DFT results

Be2Cd2S3Se (Pmm2) by DFT (PBEsol) -> volume per atom 19.6 Å^3/atom